Crystal, Space group, System, Functional, Remark, Result
KLaZr2O6, I-42m, -0.8% biaxial strain in the (001) plane, PET-MAD-S 1.6 (machine-learned potential), -, volume 13.7 Å3/atom
Ni3FeMn2, Pmmm, -, MEAM (force field), doubtful: it relaxed to a cell whose proportions differ from the given one's by over 8%, compression modulus 168 GPa